Computed values

transition-state theory on r2SCAN+rVV10 gives the reaction O-VCl3* + H2O → O-VCl2(OH)* + HCl (co-reactant's ligand exchange; following O-H* + VCl4 → O-VCl3* + HCl; the grafted V is bonded to one O and one OH of the surface) on α-cristobalite SiO2(101) with 4.9 single silanols per nm² (1.63 nm² cell) (remark: this method missed its lab check on barriers; the products lie above the transition state) a log10(rate/s⁻¹) per free site from the gas at 1 Torr, 300 °C of 4.6, a log10(rate/s⁻¹) per free site from the gas at 1 Torr, 400 °C of 4.2, a base-10 logarithm of the rate constant (s⁻¹) at 100 °C, with the adsorbed state as the initial state of 3.7, a base-10 logarithm of the rate constant (s⁻¹) at 200 °C, with the adsorbed state as the initial state of 5.6, a base-10 logarithm of the rate constant (s⁻¹) at 300 °C, with the adsorbed state as the initial state of 6.7 and a base-10 logarithm of the rate constant (s⁻¹) at 400 °C, with the adsorbed state as the initial state of 7.6.